When TaAsP (C2/m, No. 12) is calculated with r2SCAN meta-GGA, the energy of formation is -0.63 eV/atom. When VO2 (vanadium oxide) (I-4m2, No. 119) is calculated with r2SCAN meta-GGA, the energy of formation is -2.44 eV/atom. When VO2 (α) is measured, the formation enthalpy is -715.5 kJ/mol (298 K). When MgSn2As2S2 (R-3m) is calculated with HSE06+D3, the energy of formation is -0.60 eV/atom. We ran HSE06 hybrid DFT on CuZn2AlS4 (I-42m) and found that its energy of formation is -0.98 eV/atom.